{"compound": "clean Ru(0001)", "system": "(1-ethyl-1,4-cyclohexadiene)(ethylbenzene)ruthenium adsorbed on a full inhibitor layer of butanal (bound by butanal → C4H7O* + ½ H2; 3.8 per nm²), 1.57 nm² cell", "method": "transition-state theory on optB88-vdW//r2SCAN+rVV10", "remark": "not checked against measurements; with estimated vibrations", "activation energy of non-dissociative desorption at 250 °C (Arrhenius) [eV]": 0.97, "log10(k_des/s⁻¹) for molecular desorption at 150 °C": 7.5, "log10(k_des/s⁻¹) for molecular desorption at 250 °C": 9.7, "log10(k_des/s⁻¹) for molecular desorption at 350 °C": 11.2}
{"compound": "a-SiO2 with a surface OH coverage of 4.1 per nm²", "system": "bis(tert-butylimido)bis(dimethylamido)molybdenum adsorbed on a full inhibitor layer of trimethoxy(propyl)silane (bound by Si(nPr)(OMe)3 + H* → SiC5H13O2* + CH4O; 2.8 per nm²), 1.45 nm² cell", "method": "transition-state theory on ωB97M-V//r2SCAN+rVV10", "remark": "not checked against measurements; one patch of a glass that a learned potential made; the slab has a lower form; with estimated vibrations", "activation energy of non-dissociative desorption at 250 °C (Arrhenius) [eV]": 0.85, "log10(k_des/s⁻¹) for molecular desorption at 150 °C": 9.6, "log10(k_des/s⁻¹) for molecular desorption at 250 °C": 11.6, "log10(k_des/s⁻¹) for molecular desorption at 350 °C": 12.9}
{"compound": "a-Al2O3 with a surface OH coverage of 7.2 per nm²", "system": "(ethylcyclopentadienyl)(pyrrolyl)ruthenium adsorbed, 1.11 nm² cell", "method": "transition-state theory on optB88-vdW//r2SCAN+rVV10", "remark": "not checked against measurements; one patch of a glass that a learned potential made; the slab has a lower form", "activation energy of non-dissociative desorption at 250 °C (Arrhenius) [eV]": 2.05, "log10(k_des/s⁻¹) for molecular desorption at 150 °C": -5.4, "log10(k_des/s⁻¹) for molecular desorption at 250 °C": -0.7, "log10(k_des/s⁻¹) for molecular desorption at 350 °C": 2.4, "log10(k_des/s⁻¹) for molecular desorption at 450 °C": 4.7}
{"compound": "a-HfO2 with a surface OH coverage of 6.7 per nm²", "system": "Mo(CO)6 adsorbed, 1.19 nm² cell", "method": "transition-state theory on HSE06-D3(BJ)//r2SCAN+rVV10", "remark": "not checked against measurements; one patch of a glass that a learned potential made", "activation energy of non-dissociative desorption at 250 °C (Arrhenius) [eV]": 0.86, "log10(k_des/s⁻¹) for molecular desorption at 150 °C": 6.6, "log10(k_des/s⁻¹) for molecular desorption at 250 °C": 8.6, "log10(k_des/s⁻¹) for molecular desorption at 350 °C": 9.9, "log10(k_des/s⁻¹) for molecular desorption at 450 °C": 10.8}
{"compound": "a-Si3N4 with 4.3 NH2/nm² and 4.3 NH/nm²", "system": "HfCl4 adsorbed on a full inhibitor layer of butanal (bound by butanal → C4H8O*; 0.9 per nm²), 1.16 nm² cell", "method": "transition-state theory on HSE06-D3(BJ)//r2SCAN+rVV10", "remark": "not checked against measurements; one patch of a glass that a learned potential made; the slab has a lower form; with estimated vibrations", "activation energy of non-dissociative desorption at 250 °C (Arrhenius) [eV]": 2.16, "log10(k_des/s⁻¹) for molecular desorption at 150 °C": -7.0, "log10(k_des/s⁻¹) for molecular desorption at 250 °C": -2.0, "log10(k_des/s⁻¹) for molecular desorption at 350 °C": 1.3}
{"compound": "bare Cu(111)", "system": "bis(cyclopentadienyl)ruthenium adsorbed on a full inhibitor layer of butylphosphonic acid (bound by BuPO3H2 → PC4H10O3* + ½ H2; 5.4 per nm²), less one molecule per cell,, 1.48 nm² cell", "method": "transition-state theory on optB88-vdW//r2SCAN+rVV10", "remark": "not checked against measurements; the reference layer relaxed to a lower form; with estimated vibrations", "activation energy of non-dissociative desorption at 250 °C (Arrhenius) [eV]": 0.51, "log10(k_des/s⁻¹) for molecular desorption at 150 °C": 10.1, "log10(k_des/s⁻¹) for molecular desorption at 250 °C": 11.3, "log10(k_des/s⁻¹) for molecular desorption at 350 °C": 12.1}
{"compound": "bare W(110)", "system": "tetrakis(dimethylamido)hafnium adsorbed on a full inhibitor layer of benzaldehyde (bound by benzaldehyde → C7H5O* + ½ H2; 2.0 per nm²), less one molecule per cell,, 1.48 nm² cell", "method": "transition-state theory on r2SCAN+rVV10", "remark": "not checked against measurements; with estimated vibrations", "activation energy of non-dissociative desorption at 250 °C (Arrhenius) [eV]": 2.57, "log₁₀ of the Arrhenius prefactor for desorption of the intact molecule, in s⁻¹, at 250 °C": 23.7, "log10(k_des/s⁻¹) for molecular desorption at 150 °C": -7.0, "log10(k_des/s⁻¹) for molecular desorption at 250 °C": -1.1, "log10(k_des/s⁻¹) for molecular desorption at 350 °C": 2.9}
{"compound": "native cobalt oxide, modelled as wurtzite CoO(0001) with 5.7 bridging OH/nm²", "system": "HfCl4 adsorbed, 1.40 nm² cell", "method": "transition-state theory on rev-vdW-DF2//r2SCAN+rVV10", "remark": "not checked against measurements; includes a rearrangement of the surface; this method nearly closes the oxide's gap", "activation energy of non-dissociative desorption at 250 °C (Arrhenius) [eV]": 2.57, "log10(k_des/s⁻¹) for molecular desorption at 150 °C": -13.5, "log10(k_des/s⁻¹) for molecular desorption at 250 °C": -7.6, "log10(k_des/s⁻¹) for molecular desorption at 350 °C": -3.6, "log10(k_des/s⁻¹) for molecular desorption at 450 °C": -0.8}
{"compound": "clean TiN(100) surface", "system": "MoF6 adsorbed on a full inhibitor layer of acetic acid (bound by AcOH → C2H3O2* + ½ H2; 5.6 per nm²), less one molecule per cell,, 1.78 nm² cell", "method": "transition-state theory on optB88-vdW//r2SCAN+rVV10", "remark": "not checked against measurements; with estimated vibrations", "activation energy of non-dissociative desorption at 400 °C (Arrhenius) [eV]": 3.40, "log10(k_des/s⁻¹) for molecular desorption at 250 °C": -15.0, "log10(k_des/s⁻¹) for molecular desorption at 400 °C": -7.7, "log10(k_des/s⁻¹) for molecular desorption at 550 °C": -3.1}
{"compound": "bare Mo(110)", "system": "pivalic acid adsorbed, 1.12 nm² cell", "method": "transition-state theory on rev-vdW-DF2//r2SCAN+rVV10", "remark": "this method missed its lab check on desorption", "activation energy of non-dissociative desorption at 250 °C (Arrhenius) [eV]": 1.85, "log10(k_des/s⁻¹) for molecular desorption at 150 °C": -3.5, "log10(k_des/s⁻¹) for molecular desorption at 250 °C": 0.8, "log10(k_des/s⁻¹) for molecular desorption at 350 °C": 3.6, "log10(k_des/s⁻¹) for molecular desorption at 450 °C": 5.6}
{"compound": "Cu2O(100) slab with 5.6 bridge-bonded OH per nm² (native Cu oxide model)", "system": "RuO4 adsorbed, 1.43 nm² cell", "method": "transition-state theory on r2SCAN+rVV10", "remark": "not checked against measurements; an electron probably moves on adsorption", "activation energy of non-dissociative desorption at 250 °C (Arrhenius) [eV]": 2.25, "log₁₀ of the Arrhenius prefactor for desorption of the intact molecule, in s⁻¹, at 250 °C": 16.0, "log10(k_des/s⁻¹) for molecular desorption at 150 °C": -10.8, "log10(k_des/s⁻¹) for molecular desorption at 250 °C": -5.7, "log10(k_des/s⁻¹) for molecular desorption at 350 °C": -2.2, "log10(k_des/s⁻¹) for molecular desorption at 450 °C": 0.3}
{"compound": "AlN(0001) with 75% of the surface Al atoms bearing NH2 and 25% bearing NH3", "system": "butanethiol adsorbed, 1.00 nm² cell", "method": "transition-state theory on HSE06-D3(BJ)//r2SCAN+rVV10", "remark": "not checked against measurements; the polar slab has an unscreened field", "activation energy of non-dissociative desorption at 250 °C (Arrhenius) [eV]": 0.46, "log10(k_des/s⁻¹) for molecular desorption at 150 °C": 11.5, "log10(k_des/s⁻¹) for molecular desorption at 250 °C": 12.6}